r²SCAN+U gives Ca3CuNi2(PO4)4 in No. 15 a minimum P–O interatomic distance of 1.51 angstrom, a minimum Cu–O interatomic distance of 1.93 angstrom, a minimum Ni–O interatomic distance of 1.98 angstrom and a minimum Ca–O interatomic distance of 2.28 angstrom. r²SCAN gives Zr4AuGe in P4/mcc a shortest Au–Au distance of 2.76 angstrom, a shortest Ge–Ge distance of 2.76 angstrom and a minimum Zr–Ge interatomic distance of 2.86 angstrom. r²SCAN gives Cu5Zn in No. 12 a shortest Cu–Cu distance of 2.52 angstrom and a minimum Cu–Zn interatomic distance of 2.56 angstrom. r²SCAN predicts that Heusler YbNi2Sn has a minimum Ni–Sn interatomic distance of 2.77 angstrom and a minimum Yb–Ni interatomic distance of 2.77 angstrom. r²SCAN+rVV10 predicts that C15H18ClNO4S in No. 4 has a minimum H–O interatomic distance of 1.01 angstrom, a minimum C–H interatomic distance of 1.08 angstrom, a minimum C–O interatomic distance of 1.21 angstrom, a minimum C–N interatomic distance of 1.35 angstrom, a shortest C–C distance of 1.39 angstrom and a minimum C–Cl interatomic distance of 1.74 angstrom. r²SCAN gives TlTh2(PO4)3 in No. 15 a minimum P–O interatomic distance of 1.52 angstrom, a minimum Th–O interatomic distance of 2.35 angstrom and a minimum Tl–O interatomic distance of 2.85 angstrom. r²SCAN predicts that Co2Pt9Cu in No. 123 has a minimum Co–Pt interatomic distance of 2.72 angstrom, a minimum Pt–Cu interatomic distance of 2.73 angstrom and a shortest Pt–Pt distance of 2.73 angstrom. r²SCAN gives Ti6IrPd in No. 200 a shortest Ti–Ti distance of 2.49 angstrom, a minimum Ti–Ir interatomic distance of 2.81 angstrom and a minimum Ti–Pd interatomic distance of 2.82 angstrom. r²SCAN+U+rVV10 gives Cs2MnI4 in P21/m a minimum Mn–I interatomic distance of 2.69 angstrom and a minimum Cs–I interatomic distance of 3.78 angstrom. r²SCAN predicts that Rh2Au3Zn4 in P-3m1 has a minimum Au–Zn interatomic distance of 2.59 angstrom and a minimum Rh–Zn interatomic distance of 2.61 angstrom. r²SCAN+rVV10 predicts that Na2LaInI6 in R3 has a minimum Na–I interatomic distance of 3.15 angstrom, a minimum La–I interatomic distance of 3.17 angstrom and a minimum In–I interatomic distance of 3.36 angstrom. r²SCAN predicts that L12 MgAg3 in No. 221 has a minimum Mg–Ag interatomic distance of 2.91 angstrom. r²SCAN+rVV10 predicts that NaCa2InCl8 in No. 10 has a minimum In–Cl interatomic distance of 2.51 angstrom, a minimum Ca–Cl interatomic distance of 2.66 angstrom and a minimum Na–Cl interatomic distance of 2.68 angstrom. r²SCAN+U predicts that CsMnCr2O8 in P-1 has a minimum Cr–O interatomic distance of 1.60 angstrom, a minimum Mn–O interatomic distance of 1.90 angstrom and a minimum Cs–O interatomic distance of 3.14 angstrom. r²SCAN+rVV10 gives C14H22Cl4N2NiO10 in No. 2 a minimum H–O interatomic distance of 0.97 angstrom, a minimum H–C interatomic distance of 1.09 angstrom, a minimum C–O interatomic distance of 1.24 angstrom, a minimum N–C interatomic distance of 1.32 angstrom, a shortest C–C distance of 1.39 angstrom and a minimum C–Cl interatomic distance of 1.72 angstrom. r²SCAN+rVV10 gives TiC5H5Cl3 in P21/m a minimum C–H interatomic distance of 1.08 angstrom and a minimum Ti–Cl interatomic distance of 2.23 angstrom. r²SCAN+rVV10 predicts that C20H18F8I2N4O2 in P-1 has a minimum H–N interatomic distance of 1.02 angstrom, a minimum C–H interatomic distance of 1.08 angstrom, a minimum C–O interatomic distance of 1.24 angstrom, a minimum C–N interatomic distance of 1.33 angstrom, a minimum C–F interatomic distance of 1.35 angstrom and a shortest C–C distance of 1.39 angstrom. r²SCAN+rVV10 predicts that HfNTe in No. 59 has a minimum Hf–N interatomic distance of 2.09 angstrom and a minimum Hf–Te interatomic distance of 3.01 angstrom. r²SCAN predicts that AgHg2PO4 in Pbam has a minimum P–O interatomic distance of 1.54 angstrom, a minimum Hg–O interatomic distance of 2.26 angstrom and a minimum Ag–O interatomic distance of 2.30 angstrom. r²SCAN+rVV10 gives NaCd2GaTe4 in No. 121 a minimum Ga–Te interatomic distance of 2.61 angstrom, a minimum Cd–Te interatomic distance of 2.84 angstrom and a minimum Na–Te interatomic distance of 3.00 angstrom. r²SCAN+rVV10 predicts that NaSbSe2 in No. 15 has a minimum Sb–Se interatomic distance of 2.60 angstrom and a minimum Na–Se interatomic distance of 2.97 angstrom. r²SCAN predicts that RbErP2O7 in No. 14 has a minimum P–O interatomic distance of 1.50 angstrom, a minimum Er–O interatomic distance of 2.17 angstrom and a minimum Rb–O interatomic distance of 2.95 angstrom. r²SCAN predicts that RbBe2(BO3)F2 in No. 167 has a minimum B–O interatomic distance of 1.37 angstrom, a minimum Be–F interatomic distance of 1.53 angstrom and a minimum Rb–F interatomic distance of 2.83 angstrom. r²SCAN gives K8Rh3O8 in No. 12 a minimum Rh–O interatomic distance of 1.81 angstrom and a minimum K–O interatomic distance of 2.65 angstrom.